amorphous SiO2 with 4.1 OH/nm², reaction O-H* + Ru(EtCp)2 → O-Ru(EtCp)* + EtCpH (Ru(EtCp)2 = bis(ethylcyclopentadienyl)ruthenium) at a full inhibitor layer of methanesulfonic acid (bound by MeSO3H + OH* → CH3SO3* + H2O; 3.4 per nm²), less one molecule per cell,, cell footprint 1.45 nm²; ωB97M-V//r²SCAN+rVV10 (remark: not checked against measurements; one patch of a glass that a learned potential made; the slab has a lower form); reaction energy from the separated reactants to the adsorbed products 1.21 eV; reaction energy from the separated reactants to the separated products 1.67 eV
initially bare NiAl(110), after adsorbing 17.3 F per nm², removal of one surface atom as NiF2(g), 0.92 nm² cell; RPBE//r²SCAN+rVV10 (remark: not checked against measurements; a rebuilt layer, which a real surface needn't reach; an upper bound); E_removal (easiest site found, any ligands from the surface) 4.74 eV